DFT results

| compound | case | theory | remark | result |
|---|---|---|---|---|
| gas-phase reaction InH3 + HF → InH2F + H2 | - | r2SCAN-D4//PBE0-D3(BJ) | not checked against measurements | reaction enthalpy at 298 K -76.6 kJ/mol |
| the gas-phase dissociative ionization e⁻ + CF3OCH3 → CF3O + CH3⁺ + 2 e⁻ | parent molecule: methyl trifluoromethyl ether | B2GP-PLYP-D3(BJ)//ωB97X-D3(BJ) | this method's mean absolute error is over its lab check's limit | thermochemical threshold energy at 0 K 13.82 eV |
| the gas-phase reaction Si(CH3)3(OCH(CH2N(CH3)2)(CH3)) → CH3CHCHN(CH3)CH3 + Si(CH3)3(OH) | - | ωB97M(2)//PBE0-D3(BJ) | not checked against measurements | reaction enthalpy at 298 K 40.8 kJ/mol |
| gaseous ZrHF3⁺ | doublet, cation of: trifluorohydridozirconium | ωB97X-D3(BJ) | - | zero-point energy 0.222 eV; lowest harmonic wavenumber 81 cm-1; highest harmonic wavenumber 762 cm-1 |